{"formula": "LuScS2", "sg": "P4/mmm", "xc": "DFT-PBEsol", "remark": "doubtful: it includes the strain energy of another functional's geometry", "mixing energy relative to ScS and LuS in the Fm-3m structure [meV per atom]": 6.472}
{"formula": "Ti3MnO8", "sg": "P63mc", "case": "V substituting for Ti, 1 in 6", "xc": "DFT-PBE", "net μ_spin per cell [μB]": 7, "largest atomic spin magnetic moment [μB]": 2.854}
{"formula": "Al2GaP2As", "sg": "P3m1", "case": "(11-20) surface, 7.8 Å film", "xc": "SCAN", "conduction band minimum below the vacuum level [eV]": 4.26}
{"formula": "PtCuAl4", "sg": "I422", "xc": "DFT (r2SCAN)", "DOS within ~0.4 eV of EF [states/eV per atom]": 0.338}